formula & system & theory & remark & log10 of the forward rate constant in s⁻¹ (200 °C) & log10 of the forward rate constant in s⁻¹ (300 °C) & log10 of the forward rate constant in s⁻¹ (400 °C) & log10 of the backward rate constant in s⁻¹ (300 °C, per site at unit coverages) \\
\hline
decomposition of surface-bound CH$_{2}$CHCHCH$_{2}$ to surface-bound CH$_{2}$CHCCH$_{2}$ and H on Rh(211) with 5.6 coadsorbed O atoms per nm² & periodic surface cell of 1.07 square nanometres & harmonic transition-state theory on RPBE//rev-vdW-DF2 & the layer rearranges into a higher form than its reference, and a lower one may exist; the search may have missed a lower arrangement of the layer & -0.3 & 1.9 & 3.5 & 9.3 \\